We ran PBEsol on Mo4WNb (Cmmm, No. 65) (remark: without LO-TO splitting) and found that its ω_max(Γ) is 272 cm-1.
When Zn4CsP2As (P4/mmm, No. 123) is calculated with PET-OMat-S (machine-learned potential) (remark: without LO-TO splitting), the ω_max(Γ) is 306 cm-1.
When PdCo6Sn4 (P3m1) is calculated with PET-OMat-S (machine-learned potential) (remark: without LO-TO splitting), the ω_max(Γ) is 274 cm-1.
We ran PET-OMat-S (machine-learned potential) on Pd3Co2In2 (C2/m) (remark: without LO-TO splitting) and found that its ω_max(Γ) is 221 cm-1.